Simulation summary

GGA-PBE gives the (0001) surface plane of rhombohedral In₂O₃ (d_slab = 9.8 Å) an electron affinity χ of 5.1 eV. Experiment gives In2O3 (Ia-3) an electron affinity of 4.5 eV. HSE06@PBE predicts that a (11-20) thin film of ordered Cd₀.₅Hg₀.₅Te (slab thickness ca. 7 Å, Miller indices {110} referred to the underlying cubic lattice) has an electron affinity χ of 3.9 eV. PBE+D3(BJ) predicts that a 2D sheet of 2H epsilon-GaSe (1 monolayer) has an electron affinity χ of 3.8 eV. In experiments on GaSe (phase not stated), the electron affinity is 3.35 eV. PBE+D3(BJ) predicts that a 2D sheet of BiSbSe₂Te [C2/m, no. 12] (2L) has an electron affinity χ of 4.7 eV. optB86b-vdW gives a sheet of InGaSeTe [Cm] (3 layers) (remark: doubtful) an electron affinity χ of 4.5 eV. PBE+D3 predicts that the (010) surface plane of BiCuSeTe [Pmc2₁, no. 26] (d_slab = 4.4 Å) has an electron affinity χ of 3.8 eV. GGA-PBE gives the (010) surface of Pb2ZrTiO6 [Amm2] (12.0 Å film) an electron affinity χ of 2.9 eV. DFT-LDA predicts that the (10-10) surface of wurtzite AlN [P63mc] (16.2 Å film) has an electron affinity χ of 2.9 eV. In the lab, AlN (wurtzite, P63mc) shows an electron affinity of 1.9 eV (298 K). r2SCAN meta-GGA predicts that a 2D sheet of HSi₃ (Cl substitution at the outermost H sites) has an electron affinity χ of 4.8 eV. GGA-PBE gives the (10-10) surface plane of ordered Mg₀.₅Zn₀.₅Se [P6₃mc, no. 186] (d_slab = 7.2 Å) an electron affinity χ of 4.3 eV. DFT-LDA predicts that a 2D sheet of 1T-S₂Sn (3L) has an electron affinity χ of 5.6 eV. Measurements on S2Sn (P-3m1) find an electron affinity of 4.24 eV. GGA-PBE gives the (11-20) surface of Zn5SSe2Te2 [R3m] (4.1 Å film) an electron affinity χ of 3.3 eV. LAK predicts that the (001) surface plane of LuNbO₄ [P2₁, no. 4] (d_slab = 16.0 Å) has an electron affinity χ of 1.2 eV. PBE0@PBE gives the (111) surface plane of cubic CdF₂ (d_slab = 9.5 Å) an electron affinity χ of 4.5 eV. Experiment gives CdF2 (fluorite, Fm-3m) an electron affinity of 4 eV (single crystal, photoemission yield). GGA-PBEsol gives the (11-20) surface plane of CdHgSeTe [R3m, no. 160] (d_slab = 6.7 Å) an electron affinity χ of 4.1 eV. GGA-PBEsol predicts that the (100) surface plane of ordered Mg₀.₈Zn₀.₂O [C2/m, no. 12] (d_slab = 17.2 Å) has an electron affinity χ of 4.1 eV. GGA-PBE predicts that the (11-20) surface plane of Ga₂NP [P3m1, no. 156] (d_slab = 3.5 Å) has an electron affinity χ of 3.1 eV. HSE06@PBE gives the (010) surface of AlBN2 [Cm] (8.1 Å film) an electron affinity χ of 2.4 eV. PBE+D3(BJ) predicts that the (100) surface plane of BrCs₃I₂ [Cmmm, no. 65] (d_slab = 6.3 Å) has an electron affinity χ of 0.8 eV. HSE06@PBE gives the (100) surface plane of GaTe₂Tl [I4/mcm, no. 140] (d_slab = 8.4 Å) an electron affinity χ of 4.5 eV. GGA-PBEsol gives the (11-20) surface plane of AsIn₃NP [P3m1, no. 156] (d_slab = 7.9 Å) an electron affinity χ of 4.5 eV. r2SCAN meta-GGA gives the (010) surface plane of M'-LuO₄Ta (d_slab = 5.4 Å) an electron affinity χ of 2.9 eV. r2SCAN meta-GGA predicts that a 2D sheet of ordered SnS₁.₅Se₀.₅ [Cm, no. 8] (1 monolayer) (remark: doubtful) has an electron affinity χ of 5.2 eV. GGA-PBE gives a 2D sheet of S₃Sb₂Sc₂SeTe₂ (remark: doubtful) an electron affinity χ of 4.6 eV.